{"compound": "LaRu₃Si₇", "space_group": "R3̄c, rhombohedral", "method": "DFT-r2SCAN", "unscreened free-carrier plasma energy ħω_p [eV]": 2.25, "unscreened plasma energy (minimum over polarisation directions) [eV]": 2.09, "lowest bulk plasmon energy [eV]": 17.72, "solar absorptance αs (opaque) [%]": 53, "visible light transmittance of a 10 nm film [%]": 25, "spectral width of the hyperbolic regime [eV]": 0.00}
{"compound": "SrRhBN", "space_group": "P4/nmm, tetragonal", "method": "DFT-r2SCAN", "unscreened free-carrier plasma energy ħω_p [eV]": 4.43, "unscreened plasma energy (minimum over polarisation directions) [eV]": 0.57, "lowest bulk plasmon energy [eV]": 12.70, "solar absorptance αs (opaque) [%]": 47, "visible light transmittance of a 10 nm film [%]": 45, "spectral width of the hyperbolic regime [eV]": 1.18}
{"compound": "Zr9Mo4B", "space_group": "P63/mmc", "method": "DFT-r2SCAN", "unscreened free-carrier plasma energy ħω_p [eV]": 1.91, "unscreened plasma energy (minimum over polarisation directions) [eV]": 1.68, "lowest bulk plasmon energy [eV]": 10.10, "solar absorptance αs (opaque) [%]": 38, "visible light transmittance of a 10 nm film [%]": 15, "spectral width of the hyperbolic regime [eV]": 0.00}
{"compound": "Y₆Ru₂Cu", "space_group": "Immm, orthorhombic", "method": "DFT-r2SCAN", "unscreened free-carrier plasma energy ħω_p [eV]": 1.63, "unscreened plasma energy (minimum over polarisation directions) [eV]": 1.38, "lowest bulk plasmon energy [eV]": 11.21, "−Re(ε)/Im(ε) at a wavelength of 633 nm": 0.01, "solar absorptance αs (opaque) [%]": 42, "visible light transmittance of a 10 nm film [%]": 21}
{"compound": "La₃Pt₈Cu", "space_group": "R3m, rhombohedral", "method": "DFT-r2SCAN", "unscreened free-carrier plasma energy ħω_p [eV]": 3.48, "unscreened plasma energy (minimum over polarisation directions) [eV]": 3.37, "lowest bulk plasmon energy [eV]": 10.94, "solar absorptance αs (opaque) [%]": 43, "visible light transmittance of a 10 nm film [%]": 20, "spectral width of the hyperbolic regime [eV]": 0.00}
{"compound": "HfGa₄Al", "space_group": "P2₁/m, monoclinic", "method": "DFT-r2SCAN", "unscreened free-carrier plasma energy ħω_p [eV]": 4.56, "unscreened plasma energy (minimum over polarisation directions) [eV]": 3.87, "lowest bulk plasmon energy [eV]": 14.84, "−Re(ε)/Im(ε) at a wavelength of 633 nm": 0.13, "solar absorptance αs (opaque) [%]": 31, "visible light transmittance of a 10 nm film [%]": 9}
{"compound": "CsCl-type PbTe", "method": "r2SCAN+rVV10", "unscreened free-carrier plasma energy ħω_p [eV]": 4.39, "lowest bulk plasmon energy [eV]": 15.10, "solar absorptance αs (opaque) [%]": 47, "visible light transmittance of a 10 nm film [%]": 10, "avg. Im ε_inter for λ from 800 to 2500 nm": 7.5}
{"compound": "Hf4ZnAlC2", "space_group": "P-6m2", "method": "DFT-r2SCAN", "unscreened free-carrier plasma energy ħω_p [eV]": 4.16, "unscreened plasma energy (minimum over polarisation directions) [eV]": 1.88, "lowest bulk plasmon energy [eV]": 17.44, "−Re(ε)/Im(ε) at a wavelength of 633 nm": 0.05, "solar absorptance αs (opaque) [%]": 47, "visible light transmittance of a 10 nm film [%]": 40}
{"compound": "Sn₄As₃Se", "space_group": "C2/m, monoclinic", "method": "r2SCAN+rVV10", "unscreened free-carrier plasma energy ħω_p [eV]": 7.20, "unscreened plasma energy (minimum over polarisation directions) [eV]": 6.84, "lowest bulk plasmon energy [eV]": 16.03, "solar absorptance αs (opaque) [%]": 29, "visible light transmittance of a 10 nm film [%]": 10, "spectral width of the hyperbolic regime [eV]": 0.00}
{"compound": "Mg₆Ag₅Al", "space_group": "Immm, orthorhombic", "method": "DFT-r2SCAN", "unscreened free-carrier plasma energy ħω_p [eV]": 7.02, "unscreened plasma energy (minimum over polarisation directions) [eV]": 6.68, "lowest bulk plasmon energy [eV]": 9.27, "−Re(ε)/Im(ε) at a wavelength of 633 nm": 1.1, "solar absorptance αs (opaque) [%]": 20, "visible light transmittance of a 10 nm film [%]": 18}
{"compound": "Ag2Ga3Al", "space_group": "C2/m", "method": "DFT-r2SCAN", "unscreened free-carrier plasma energy ħω_p [eV]": 5.53, "unscreened plasma energy (minimum over polarisation directions) [eV]": 4.58, "lowest bulk plasmon energy [eV]": 11.90, "−Re(ε)/Im(ε) at a wavelength of 633 nm": 0.71, "solar absorptance αs (opaque) [%]": 23, "visible light transmittance of a 10 nm film [%]": 12}
{"compound": "Ag₄Zn₃Al₂", "space_group": "P1̄, triclinic", "method": "DFT-r2SCAN", "unscreened free-carrier plasma energy ħω_p [eV]": 7.00, "unscreened plasma energy (minimum over polarisation directions) [eV]": 6.42, "lowest bulk plasmon energy [eV]": 11.43, "−Re(ε)/Im(ε) at a wavelength of 633 nm": 0.41, "solar absorptance αs (opaque) [%]": 28, "visible light transmittance of a 10 nm film [%]": 15}
{"compound": "BaPd₃Sn", "space_group": "Imma, orthorhombic", "method": "DFT-r2SCAN", "unscreened free-carrier plasma energy ħω_p [eV]": 3.34, "lowest bulk plasmon energy [eV]": 10.09, "solar absorptance αs (opaque) [%]": 46, "visible light transmittance of a 10 nm film [%]": 27, "spectral width of the hyperbolic regime [eV]": 0.00, "avg. Im ε_inter for λ from 800 to 2500 nm": 22}
{"compound": "Y6Mg23Sn", "space_group": "Fm-3m", "method": "DFT-r2SCAN", "unscreened free-carrier plasma energy ħω_p [eV]": 2.56, "lowest bulk plasmon energy [eV]": 11.35, "−Re(ε)/Im(ε) at a wavelength of 633 nm": 0.33, "solar absorptance αs (opaque) [%]": 31, "visible light transmittance of a 10 nm film [%]": 22, "avg. Im ε_inter for λ from 800 to 2500 nm": 56}
{"compound": "C14 TbMg₂", "method": "DFT-r2SCAN", "unscreened free-carrier plasma energy ħω_p [eV]": 3.19, "unscreened plasma energy (minimum over polarisation directions) [eV]": 3.00, "lowest bulk plasmon energy [eV]": 11.40, "−Re(ε)/Im(ε) at a wavelength of 633 nm": 0.39, "solar absorptance αs (opaque) [%]": 35, "visible light transmittance of a 10 nm film [%]": 36}
{"compound": "CaIr₂Ge₂", "space_group": "P4/nmm, tetragonal", "method": "DFT-r2SCAN", "unscreened free-carrier plasma energy ħω_p [eV]": 4.04, "unscreened plasma energy (minimum over polarisation directions) [eV]": 2.19, "lowest bulk plasmon energy [eV]": 18.52, "−Re(ε)/Im(ε) at a wavelength of 633 nm": 0.35, "solar absorptance αs (opaque) [%]": 41, "visible light transmittance of a 10 nm film [%]": 31}
{"compound": "Ba₃Mg₄In₂", "space_group": "C2/m, monoclinic", "method": "DFT-r2SCAN", "unscreened free-carrier plasma energy ħω_p [eV]": 2.43, "unscreened plasma energy (minimum over polarisation directions) [eV]": 2.37, "lowest bulk plasmon energy [eV]": 9.55, "−Re(ε)/Im(ε) at a wavelength of 633 nm": 0.41, "solar absorptance αs (opaque) [%]": 42, "visible light transmittance of a 10 nm film [%]": 38}
{"compound": "La₂PdPt₃Sb₄", "space_group": "P4̄m2, tetragonal", "method": "DFT-r2SCAN", "unscreened free-carrier plasma energy ħω_p [eV]": 3.74, "unscreened plasma energy (minimum over polarisation directions) [eV]": 2.71, "lowest bulk plasmon energy [eV]": 14.28, "solar absorptance αs (opaque) [%]": 46, "visible light transmittance of a 10 nm film [%]": 25, "spectral width of the hyperbolic regime [eV]": 0.00}
{"compound": "Pd₄Pt₂B", "space_group": "Fddd, orthorhombic", "method": "DFT-r2SCAN", "unscreened free-carrier plasma energy ħω_p [eV]": 5.29, "unscreened plasma energy (minimum over polarisation directions) [eV]": 5.20, "lowest bulk plasmon energy [eV]": 23.81, "−Re(ε)/Im(ε) at a wavelength of 633 nm": 0.59, "solar absorptance αs (opaque) [%]": 32, "visible light transmittance of a 10 nm film [%]": 25}
{"compound": "Y₂NiCu₄Ga₃", "space_group": "P4̄m2, tetragonal", "method": "DFT-r2SCAN", "unscreened free-carrier plasma energy ħω_p [eV]": 5.13, "unscreened plasma energy (minimum over polarisation directions) [eV]": 3.87, "lowest bulk plasmon energy [eV]": 14.00, "−Re(ε)/Im(ε) at a wavelength of 633 nm": 0.99, "solar absorptance αs (opaque) [%]": 30, "visible light transmittance of a 10 nm film [%]": 40}
{"compound": "GdFeSi", "space_group": "P4/nmm, tetragonal", "method": "DFT-r2SCAN", "unscreened free-carrier plasma energy ħω_p [eV]": 3.27, "unscreened plasma energy (minimum over polarisation directions) [eV]": 2.34, "lowest bulk plasmon energy [eV]": 15.90, "solar absorptance αs (opaque) [%]": 50, "visible light transmittance of a 10 nm film [%]": 31, "spectral width of the hyperbolic regime [eV]": 0.00}
{"compound": "La₂Ru₂In", "space_group": "Immm, orthorhombic", "method": "DFT-r2SCAN", "unscreened free-carrier plasma energy ħω_p [eV]": 3.66, "unscreened plasma energy (minimum over polarisation directions) [eV]": 3.10, "lowest bulk plasmon energy [eV]": 11.98, "solar absorptance αs (opaque) [%]": 42, "visible light transmittance of a 10 nm film [%]": 21, "spectral width of the hyperbolic regime [eV]": 0.00}
{"compound": "Ti₆Sn₂As", "space_group": "P6̄2m, hexagonal", "method": "DFT-r2SCAN", "unscreened free-carrier plasma energy ħω_p [eV]": 2.14, "unscreened plasma energy (minimum over polarisation directions) [eV]": 1.41, "lowest bulk plasmon energy [eV]": 17.27, "−Re(ε)/Im(ε) at a wavelength of 633 nm": 0.10, "solar absorptance αs (opaque) [%]": 44, "visible light transmittance of a 10 nm film [%]": 30}
{"compound": "Li₇Ge₂", "space_group": "Cmmm, orthorhombic", "method": "DFT-r2SCAN", "unscreened free-carrier plasma energy ħω_p [eV]": 2.47, "unscreened plasma energy (minimum over polarisation directions) [eV]": 1.21, "lowest bulk plasmon energy [eV]": 12.67, "interband absorption edge [eV]": 0.51, "solar absorptance αs (opaque) [%]": 53, "visible light transmittance of a 10 nm film [%]": 22}